{"compound": "triclinic C₃H₅N₉", "space_group": "P1̄", "system": "biaxially strained by +2% in the (001) plane", "method": "PET-OMat-S+D3(BJ) (machine-learned potential)", "strain energy per atom [meV/atom]": 1.141, "average in-plane stress (tensile positive) [GPa]": 0.828}
{"compound": "cubic Rh", "space_group": "Fm3̄m", "system": "biaxially strained by +1% in the (110) plane", "method": "SevenNet-0 (machine-learned potential)", "strain energy per atom [meV/atom]": 2.881, "average in-plane stress (tensile positive) [GPa]": 3.221}
{"compound": "orthorhombic Ca₂MnO₃", "space_group": "Immm", "system": "+1.2% strain applied along the [010] axis", "method": "PET-OMat-S (machine-learned potential)", "strain energy per atom [meV/atom]": 0.879, "uniaxial tensile stress (negative in compression) [GPa]": 1.792}
{"compound": "orthorhombic La₄NiO₈", "space_group": "Cmmm", "system": "+3% shear deformation between [010] and [001]", "method": "DFT (PBEsol)", "strain energy per atom [meV/atom]": -1.691, "shear stress τ [GPa]": 2.161}
{"compound": "trigonal Ga₂AlN₃", "space_group": "P3m1", "system": "biaxially strained by -1% in the (0001) plane", "method": "DFT (r2SCAN)", "strain energy per atom [meV/atom]": 3.433, "average in-plane stress (tensile positive) [GPa]": -4.810}
{"compound": "monoclinic C₂H₆Hg", "space_group": "P2₁/c", "system": "+2.25% shear deformation between [001] and [010]", "method": "r2SCAN+D3(BJ)", "strain energy per atom [meV/atom]": 0.104, "shear stress τ [GPa]": 0.143}
{"compound": "orthorhombic In₃Al₂Sb₂As₃", "space_group": "Imm2", "system": "biaxially strained by +2% in the (010) plane", "method": "DFT (r2SCAN)", "strain energy per atom [meV/atom]": 7.970, "average in-plane stress (tensile positive) [GPa]": 2.206}
{"compound": "orthorhombic Cu₃ZnAl₂", "space_group": "Imma", "system": "(001) in-plane biaxial strain of -3.6%, no out-of-plane cell relaxation", "method": "MACE-MPA-0 (machine-learned potential)", "strain energy per atom [meV/atom]": 34.70, "average in-plane stress (tensile positive) [GPa]": -13.31}
{"compound": "monoclinic AgSe₂O₅", "space_group": "C2/c", "system": "biaxially strained by -1.5% in the (001) plane", "method": "rev-vdW-DF2", "strain energy per atom [meV/atom]": 1.635, "average in-plane stress (tensile positive) [GPa]": -0.956}
{"compound": "MgIn2", "space_group": "I4/mmm", "system": "+4.5% uniaxial strain along [110]", "method": "DFT (r2SCAN)", "remark": "doubtful", "strain energy per atom [meV/atom]": 2.369}
{"compound": "ZrAl3-type Pd3In", "space_group": "I4/mmm", "system": "+0.5% biaxial strain in the (001) plane", "method": "PET-OMat-S (machine-learned potential)", "strain energy per atom [meV/atom]": 0.249, "average in-plane stress (tensile positive) [GPa]": 0.535}
{"compound": "tetragonal Y₄Au₃Zn", "space_group": "P4/mmm", "system": "biaxially strained by -2% in the (001) plane", "method": "DFT (PBEsol)", "remark": "doubtful", "strain energy per atom [meV/atom]": 6.649}
{"compound": "hexagonal TlGaSSe", "space_group": "P6₃mc", "system": "+3.6% strain applied along the [112̄0] axis", "method": "PET-OMat-S+D3(BJ) (machine-learned potential)", "strain energy per atom [meV/atom]": 5.273, "uniaxial tensile stress (negative in compression) [GPa]": 1.755}
{"compound": "alpha-NbO₂", "system": "biaxially strained by +0.5% in the (001) plane", "method": "rev-vdW-DF2", "strain energy per atom [meV/atom]": 0.665, "average in-plane stress (tensile positive) [GPa]": 1.714}
{"compound": "monoclinic Cd₂Hg₃S₂Se₃", "space_group": "Cm", "system": "biaxially strained by -1.2% in the (100) plane", "method": "MACE-MPA-0 (machine-learned potential)", "strain energy per atom [meV/atom]": 1.558, "average in-plane stress (tensile positive) [GPa]": -0.715}
{"compound": "monoclinic Fe₃Pd₃Pt₂Ni₂", "space_group": "Pm", "system": "+1.8% shear deformation between [100] and [010]", "method": "SevenNet-l3i5 (machine-learned potential)", "strain energy per atom [meV/atom]": 0.758, "shear stress τ [GPa]": 0.953}
{"compound": "tetragonal Cu₂ZnSnS₄", "space_group": "I4̄", "system": "biaxially strained by +1.6% in the (110) plane", "method": "DFT (r2SCAN)", "strain energy per atom [meV/atom]": 4.201, "average in-plane stress (tensile positive) [GPa]": 2.155}
{"compound": "rhombohedral CdHg₂S₂Se", "space_group": "R3m", "system": "biaxially strained by -0.75% in the (0001) plane", "method": "GAM", "strain energy per atom [meV/atom]": 1.028, "average in-plane stress (tensile positive) [GPa]": -0.582}
{"compound": "Fe5Co3PtNi", "space_group": "P4mm", "system": "-0.5% uniaxial strain along [110]", "method": "MACE-MPA-0 (machine-learned potential)", "remark": "doubtful: it relaxed to a cell whose proportions differ from the given one's by over 8%", "strain energy per atom [meV/atom]": 0.099, "uniaxial tensile stress (negative in compression) [GPa]": -0.505}
{"compound": "CeBiTe", "space_group": "P4/nmm", "system": "-3% biaxial strain in the (100) plane", "method": "MACE-MPA-0 (machine-learned potential)", "strain energy per atom [meV/atom]": 13.35, "average in-plane stress (tensile positive) [GPa]": -2.287}
{"compound": "Ga3AlN3P", "space_group": "R3m", "system": "-1.5% biaxial strain in the (0001) plane", "method": "SevenNet-l3i5+D3(BJ) (machine-learned potential)", "strain energy per atom [meV/atom]": 4.791, "average in-plane stress (tensile positive) [GPa]": -4.069}
{"compound": "orthorhombic Ca₃SiO", "space_group": "Imma", "system": "[010] axis strained by +1%, remaining dimensions unchanged", "method": "DFT (PBEsol)", "strain energy per atom [meV/atom]": 0.688, "uniaxial tensile stress (negative in compression) [GPa]": 1.253}
{"compound": "CaSb", "space_group": "P63/mmc", "system": "+4.5% biaxial strain in the (0001) plane, other dimensions held", "method": "WC", "remark": "doubtful: the k-mesh, or the interpolation on it, may be too coarse", "strain energy per atom [meV/atom]": 34.07, "average in-plane stress (tensile positive) [GPa]": 3.615}
{"compound": "Mg2Sn5S5Se2", "space_group": "R3m", "system": "-1.6% biaxial strain in the (10-10) plane", "method": "MACE-MPA-0 (machine-learned potential)", "strain energy per atom [meV/atom]": 3.024, "average in-plane stress (tensile positive) [GPa]": -1.252}